Calculated properties

Compound	Symmetry	Case	Method	Remark	Result
silver	Fm-3m, cubic	Ag-site Al at the (111) ISF	r2SCAN (VASP)	not checked against measurements	segregation energy at the site closest to the fault plane (negative = bound) -0.016 eV
zinc selenide	F-43m, cubic	Li solute atom at an Zn lattice site, coherent TB on (111),, rotational twin, charge state -1	r2SCAN	not checked against measurements	dopant segregation energy at the site closest to the fault plane, taken from the side of the polar fault with the lower dopant energy, negative values meaning segregation is favored -0.004 eV
Nb	Im-3m	In on Nb's site at the top of the slip by 1/2[1-11] on (110)	r2SCAN	not checked against measurements	segregation energy at the site closest to the fault plane (negative = bound) 0.089 eV; change in fault energy per 1% of sites, estimated for a dilute random solid solution 15.1 mJ/m²
copper	Fm-3m, cubic	nickel on the copper sublattice at the γus configuration for (111) slip by 1/6[11-2]	RPBE on r2SCAN geometries	not checked against measurements	segregation energy at the site closest to the fault plane (negative = bound) 0.028 eV; ΔE_seg (most favorable site near the fault, negative = segregation favored) -0.003 eV
ruthenium aluminide	Pm-3m, cubic	scandium on a ruthenium site at an antiphase domain boundary lying on (112), shift vector 1/2[11-1], laterally offset from the ideal fault structure	PBEsol on r2SCAN geometries	not checked against measurements	segregation energy at the site closest to the fault plane (negative = bound) -0.832 eV
scandium trialuminide	Pm-3m, cubic	Zr replacing Sc at an intrinsic superlattice stacking fault with (111) fault plane, R = 1/3[-1-12]	r2SCAN	not checked against measurements	segregation energy at the site closest to the fault plane (negative = bound) 0.104 eV; ΔE_seg (most favorable site near the fault, negative = segregation favored) 0.021 eV; change in fault energy per 1% of sites, estimated for a dilute random solid solution 1.7 mJ/m²
InN	P63mc	Mn on In's site at the I1 stacking fault on (0001), charge -1	PBEsol on r2SCAN geometries	not checked against measurements; the charge may not stay on the guest	dopant segregation energy at the site closest to the fault plane, taken from the side of the polar fault with the lower dopant energy, negative values meaning segregation is favored 0.068 eV; dopant segregation energy at the most favorable site near the fault, taken from the side of the polar fault with the lower dopant energy, negative values meaning segregation is favored 0.004 eV
gallium arsenide	F-43m, cubic	Ga-site C at the (111) ISF, net charge +1 e	HSE06 on r2SCAN geometries (VASP)	not checked against measurements; uncertain by about 0.005 eV from the potential step across the fault	dopant segregation energy at the site closest to the fault plane, taken from the side of the polar fault with the lower dopant energy, negative values meaning segregation is favored 0.002 eV; dopant segregation energy at the most favorable site near the fault, taken from the side of the polar fault with the lower dopant energy, negative values meaning segregation is favored -0.030 eV
aluminum	Fm-3m, cubic	Mo solute atom at an Al lattice site, coherent TB on (111),	PBEsol on rescaled r2SCAN geometries (VASP)	not checked against measurements; the reference site may not be converged	segregation energy at the site closest to the fault plane (negative = bound) -0.039 eV
gallium nitride	P63mc, hexagonal	Mg_Ga at the (0001) extrinsic stacking fault, net charge -1 e	HSE06 on r2SCAN geometries	not checked against measurements	dopant segregation energy at the site closest to the fault plane, taken from the side of the polar fault with the lower dopant energy, negative values meaning segregation is favored 0.245 eV; dopant segregation energy at the most favorable site near the fault, taken from the side of the polar fault with the lower dopant energy, negative values meaning segregation is favored 0.047 eV
iridium	Fm-3m, cubic	Ir-site Nb at the (111) ISF	RPBE on r2SCAN geometries	not checked against measurements	segregation energy at the site closest to the fault plane (negative = bound) -0.300 eV
ruthenium	P63/mmc, hexagonal	As solute atom at an Ru lattice site, coherent TB on (10-12),	RPBE on r2SCAN geometries	not checked against measurements; the reference site may not be converged	ΔE_seg (smaller-volume site in the fault plane, negative = segregation favored) -0.972 eV